Computed values

* 4H-silicon carbide, As at the Si position complexed with vanadium at the Si position, 4H polytype, charge +1, spin 1/2, on the hexagonal site of Si and the quasi-cubic site of Si, about Cs symmetry, nucleus: V with 4 C at 1.94 to 2.02 Å, part of the defect and with the most spin: r²SCAN on HSE06 geometries net spin on the atom (in its Voronoi cell) 0.965 electrons
* hafnium oxide (#29), Sc–Si defect pair (Sc_Hf–Si_Hf), charge -2, spin 1/2, about C1 symmetry, nucleus: Sc with 7 O at 2.13 to 2.35 Å, part of the defect, 3.25 Å from the atom with the most spin: r²SCAN on HSE06 geometries (remark: the electron may be partly the host's own) net spin on the atom (in its Voronoi cell) 0.009 electrons
* cassiterite (tin dioxide), Nb–Zn defect pair (Nb_Sn–Zn_Sn), charge +1, spin 1, about C1 symmetry, nucleus: Nb with 6 O at 1.83 to 2.10 Å, part of the defect, 4.89 Å from the atom with the most spin: HSE06 net spin on the atom (in its Voronoi cell) -0.002 electrons, net d spin on the atom (in its PAW sphere) -0.002 electrons